## Y$_2$Co$_4$GaGe$_3$ in P$\bar{4}$m2, tetragonal
r2SCAN results
Drude plasma energy ħΩ_p: 2.33 eV
rms electron group velocity at E$_F$: 2.13 ×10⁵ m/s
ρλ: 21.1 ×10⁻¹⁶ Ω m²
lowest Drude plasma frequency: 1.85 eV
maximum Drude plasma frequency: 2.54 eV
electrical resistivity times electron mean free path (ρ·λ) for transport along the best axis: 18.6 ×10⁻¹⁶ Ω m²

## IrSBr in Pmmn, orthorhombic
r²SCAN+SOC results
hole-band spin splitting: 0.00 meV
VB spin-splitting coefficient α: 0.00 eV Å
spin splitting of the conduction band: 0.00 meV
conduction band spin splitting parameter α$_c$: 0.00 eV Å

## YMnIrSi$_2$ in I$\bar{4}$m2, tetragonal
r2SCAN results
ΔE$_f$: -0.96 eV atom⁻¹

## YCoZn$_2$ in Cmcm, orthorhombic
r2SCAN results
average Bader charge of Y: 1.60 e
average Bader charge of Co: -0.74 e
average Bader charge of Zn: -0.43 e

## BaAu$_2$Ga$_2$Sn in P$\bar{3}$m1, trigonal
r2SCAN results
mean atomic volume: 23.9 Å^3/atom

## LiRu$_2$B$_2$ in P4/mbm, tetragonal
r2SCAN results
imaginary part of the interband dielectric function at 3 eV: 16
imaginary part of the interband dielectric function at 5 eV: 9.8

## V$_2$MnB$_2$ in Immm, orthorhombic
r2SCAN results
average Bader charge of V: 1.11 e
average Bader charge of Mn: 0.00 e
average Bader charge of B: -1.11 e

## Cu$_4$AgAu$_5$ in P4/mmm, tetragonal
r2SCAN results
average atomic basin volume of copper from Bader analysis: 10.9 Å3
average atomic basin volume of silver from Bader analysis: 15.8 Å3
average atomic basin volume of gold from Bader analysis: 18.3 Å3

## NiPt6Al in Fmmm
r2SCAN results
abs(m$_{spin}$) on Ni (SOC): 0.88 μ_B
abs(m$_{spin}$) on Pt (SOC): 0.16 μ_B
total spin mag. moment incl. SO coupling: 1.74 μB per formula unit

## CuZnGaF$_6$ in P$\bar{3}$1c, trigonal
r2SCAN results
spectral reflectance R(λ) at 450 nm: 5 %
spectral reflectance R(λ) at 550 nm: 5 %
spectral reflectance R(λ) at 633 nm: 6 %
spectral reflectance R(λ) at 650 nm: 6 %

## ErCoGa in Pnma
r2SCAN results
remark: 4f moments left out
slope of ln(magnetic moment) vs. ln(volume): 1.72
bulk modulus −V(∂P/∂V): 84.8 GPa

## ScTa$_2$Mn$_9$ in R$\bar{3}$m, rhombohedral
r2SCAN results
scandium 3d occupation number per atom: 2.0
occupied Sc 3d band center relative to the Fermi level: -1.73 eV
tantalum 5d occupation number per atom: 4.2
occupied Ta 5d band center relative to the Fermi level: -2.13 eV
manganese 3d occupation number per atom: 5.7
occupied Mn 3d band center relative to the Fermi level: -2.89 eV